Computed values

crystal & symmetry & method & remark & formation energy [eV atom⁻¹] \\
\hline
VNbSe4 & Cmmm & PBE & - & -0.6 \\
GaBAs2 & R3m & SevenNet-0 (machine-learned potential) & - & 0.0 \\
WSi3O8 & C2 & LDA & doubtful: it relaxed to a cell whose proportions differ from the given one's by over 8% & -2.6 \\
Co₂Rb₃CsO₅ & No. 15 & PBE+U & - & -1.5 \\
BiSbS₂ & No. 156 & LAK & doubtful: it includes the strain energy of another functional's geometry & -0.2 \\
VMoTe4 & P2/m & MACE-MPA-0 (machine-learned potential) & doubtful: it includes the strain energy of another functional's geometry & -0.2 \\
CoIr2NiAl4 & I4mm & r²SCAN+rVV10 & doubtful: it includes the strain energy of another functional's geometry & -0.8 \\
SnCdSe₂ & No. 166 & PBE & - & -0.5 \\
Sn₂Pd₂CuAg₃ & No. 38 & r2SCAN & doubtful: it includes the strain energy of another functional's geometry & -0.1 \\
Co₂PdRuGe₄ & No. 6 & PBE & - & -0.2 \\
Eu₄LuMg₂₄ & No. 217 & PBE+U & - & 0.0 \\
ordered Sn₀.₇₅Si₀.₇₅Ge₀.₅C & No. 8 & PBE & doubtful: it includes the strain energy of another functional's geometry & 0.5 \\
PbFCl-type BaFCl & - & PBEsol & - & -3.3 \\
PtPdSi & No. 189 & vdW-DF & doubtful: it includes the strain energy of another functional's geometry & -0.5 \\
TiSiC₂ & No. 156 & PBEsol & doubtful: it includes the strain energy of another functional's geometry & -0.1 \\
Ru3NiSi8 & Cmmm & PW91 & - & -0.2 \\